C1 N1 Nb2 (100) [Imm2], d_slab = 7.6 Å / PBEsol / computed bandgap energy: 0.00 eV
Ge1 Se1 Sn2 Te2 (11-20) [P3m1], d_slab = 4.3 Å / HSE06 / computed bandgap energy: 1.39 eV